When an O atom (neighbours Ga at 1.82 Å (which has 4 O), Ga at 1.89 Å (4 O), Zn at 1.97 Å (4 O)) in InGaZnO$_{4}$ (amorphous, low density, 5.53 g/cm³) (pristine, quenched model 7, 1 eV broadening, energies calibrated against the measured ZnO peak) is calculated with r2SCAN with half a core hole (remark: not checked against measurements; a learned potential made the glass), the σ$_{abs}$ at the only O K-edge peak is 1.60 Mb.